Calculated properties

Bi2S2Te (space group I4/mmm); r²SCAN+D3(BJ); energy of formation: -0.24 eV/atom
CaNi2InZn2 (space group P-3m1); PBEsol+DMFT; largest lasting moment of a d shell in the paramagnet: 0.041 μB; largest instantaneous moment of a d shell: 0.907 μB; mass enhancement of the quasiparticles: 1.177
Re5S6Se4 (space group Cm); rVV10; volume: 19.6 Å³/atom
Sr2HfAlO6 (space group Fm-3m); r²SCAN; energy of formation: -3.24 eV/atom
Al5P2As2Sb (space group Imm2); PET-OMAD-S (machine-learned potential) (remark: without LO-TO splitting); top optical phonon: 419 cm-1
Mg3Y (space group I4/mmm); r²SCAN; volume: 24.9 Å³/atom
Hf2SSe2Te (space group Pm); r²SCAN+D3(BJ); highest zone-centre vibration of the computed cell: 290.8 cm⁻¹
Ba2Sb2S5 (space group P21/c); r²SCAN; energy of formation: -1.33 eV/atom
hcp Ru (space group P63/mmc); HSE06; density of states within about 0.4 eV of the Fermi level: 0.603 states/eV per atom
Gd3ZrO (space group P-4m2), -4.5% uniaxial strain along [001]; PBEsol; density of states within about 0.4 eV of the Fermi level: 1.044 states/eV per atom; highest zone-centre vibration of the computed cell: 482.8 cm⁻¹; largest spin moment on one atom: 6.963 μB; energy relative to the unstrained cell: 13.05 meV/atom; uniaxial stress, positive in tension: -4.539 GPa
Ba3Mn2S6 (space group I4/mmm); PBEsol+SOC; net moment: 0.74 μB/atom
Heusler MnPd2In; rVV10 (remark: without LO-TO splitting); top optical phonon: 175 cm-1
hexagonal MnCoGe; HSE06; energy of formation: -0.15 eV/atom
Ti2FeCoAl8 (space group I4/mmm), on the lattice of Mn2FeCoAl8; PBEsol+DMFT; largest lasting moment of a d shell in the paramagnet: 0.478 μB; largest instantaneous moment of a d shell: 1.635 μB; mass enhancement of the quasiparticles: 1.476
GaAl3N2P2 (space group P3m1), +4.5% biaxial strain in the (0001) plane; LDA; calculated band gap: 0.00 eV
GaRh3 (space group I4/mmm); r²SCAN+rVV10; energy of formation: -0.36 eV/atom